Calculated properties

GGA-PBEsol run on GaB3N2P2 in No. 38, under 4.5 GPa pressure finished: distance from N to its farthest first-shell neighbor = 1.859 Å, ΔV/V_0 = -2.527 %
GGA-PBE run on Mo5Nb3N8 in No. 8, +0.8% strain applied along the [100] axis finished: distance from N to its farthest first-shell neighbor = 2.241 Å, mean lateral strain ε_lat = -0.215 %
GGA-PBEsol run on ordered W0.6Mo0.4N in No. 38, (100) in-plane biaxial strain of +1.6% finished: distance from N to its farthest first-shell neighbor = 2.226 Å, strain along the (100) plane normal = -1.030 %
r²SCAN run on ordered SnGe0.5Si1.5N4 in No. 6, +2.4% strain applied along the [001] axis finished: distance from N to its farthest first-shell neighbor = 2.021 Å
GGA-PBE run on Ga5InN6 in No. 8, (001) in-plane biaxial strain of -1% finished: distance from N to its farthest first-shell neighbor = 2.149 Å, strain along the (001) plane normal = 0.758 %
GGA-PBEsol run on NbHf5N6 in No. 12, +1% strain applied along the [100] axis finished: distance from N to its farthest first-shell neighbor = 2.289 Å, mean lateral strain ε_lat = -0.254 %
GGA-PBE run on ZrTi5N6 in C2/m, -3% biaxial strain in the (001) plane finished: distance from N to its farthest first-shell neighbor = 2.245 Å, strain along the (001) plane normal = 1.956 %
GGA-PBEsol run on ordered Y3Sc0.5Al0.5N4 in No. 12, (001) in-plane biaxial strain of +1% finished: distance from N to its farthest first-shell neighbor = 2.422 Å, strain along the (001) plane normal = -0.602 %
GGA-PBEsol run on ordered Zr0.125Ti0.875N in No. 10, +2.4% strain applied along the [001] axis finished: distance from N to its farthest first-shell neighbor = 2.218 Å, mean lateral strain ε_lat = -0.613 %
GGA-PBEsol run on Al7N2P3As2 in No. 44, +1% strain applied along the [001] axis finished: distance from N to its farthest first-shell neighbor = 2.033 Å, mean lateral strain ε_lat = -0.322 %
GGA-PBEsol run on Ta3CN2 in No. 38 finished: distance from N to its farthest first-shell neighbor = 2.190 Å
r²SCAN run on MoTiN2 in No. 9, (100) in-plane biaxial strain of -0.75% finished: distance from N to its farthest first-shell neighbor = 2.213 Å, strain along the (100) plane normal = 0.820 %
GGA-PBEsol run on ZrTi3V2N6 in Pmm2, -0.8% biaxial strain in the (001) plane finished: distance from N to its farthest first-shell neighbor = 2.217 Å, strain along the (001) plane normal = 0.605 %
GGA-PBEsol run on BC2N in No. 17 finished: distance from N to its farthest first-shell neighbor = 1.582 Å
GGA-PBEsol run on Y3LaN4 in No. 65, (001) in-plane biaxial strain of +1% finished: distance from N to its farthest first-shell neighbor = 2.548 Å, strain along the (001) plane normal = -0.569 %
GGA-PBEsol run on Mo2WZrN4 in No. 10, (010) in-plane biaxial strain of +2% finished: distance from N to its farthest first-shell neighbor = 2.286 Å, strain along the (010) plane normal = -1.477 %
GGA-PBE run on GeSi2N4 in No. 11, +0.5% strain applied along the [001] axis finished: distance from N to its farthest first-shell neighbor = 1.865 Å, mean lateral strain ε_lat = -0.140 %
GGA-PBEsol run on NbTiHf2N4 in No. 47, (100) in-plane biaxial strain of +1% finished: distance from N to its farthest first-shell neighbor = 2.259 Å, strain along the (100) plane normal = -0.730 %
GGA-PBE run on FeMo3N4 in No. 10, +1.5% strain applied along the [010] axis finished: distance from N to its farthest first-shell neighbor = 2.188 Å, mean lateral strain ε_lat = -0.401 %
GGA-PBE run on Al2GaN3 in No. 6, -0.5% strain applied along the [010] axis finished: distance from N to its farthest first-shell neighbor = 1.971 Å, mean lateral strain ε_lat = 0.118 %
GGA-PBEsol run on orthorhombic ZnSiN2, -2% strain applied along the [010] axis finished: distance from N to its farthest first-shell neighbor = 1.752 Å, mean lateral strain ε_lat = 0.520 %
GGA-PBEsol run on Sc3Y2N5 in No. 12, -0.8% strain applied along the [100] axis finished: distance from N to its farthest first-shell neighbor = 2.399 Å, mean lateral strain ε_lat = 0.165 %
GGA-PBEsol run on GaAl2B2N5 in Cm, -1% uniaxial strain along [001] finished: distance from N to its farthest first-shell neighbor = 1.907 Å, mean lateral strain ε_lat = 0.310 %
GGA-PBE run on ordered Hf0.5Zr0.25Ti0.25N in No. 10, (001) in-plane biaxial strain of +1% finished: distance from N to its farthest first-shell neighbor = 2.284 Å, strain along the (001) plane normal = -0.777 %